DFT results

| compound | symmetry | system | theory | remark | result |
|---|---|---|---|---|---|
| cubic aluminium arsenide | - | nearest-neighbor Be_Al–V_As pair, most stable configuration of each charge state | DFT-HSE06 | it may have changed its form; not checked against measurements | defect level (+2/0) above Ev with -2% biaxial strain in the (001) plane, in the energetically preferred orientation 0.427 eV; ε(+2/0) − E_VBM for the lowest-energy orientation under [110] uniaxial stress at -1% strain 0.551 eV |
| diamond cubic elemental silicon | Fd-3m, #227 | nearest-neighbor S_Si–H_i pair, most stable configuration of each charge state | DFT-HSE06 | a charge isn't stable at this strain | defect level (+1/0) above Ev with -2% biaxial strain in the (001) plane, in the energetically preferred orientation 0.928 eV; defect level (+1/0) above Ev with +2% biaxial strain in the (001) plane, in the energetically preferred orientation 0.870 eV; ε(+1/0) − E_VBM for the lowest-energy orientation under [110] uniaxial stress at +1% strain 1.077 eV |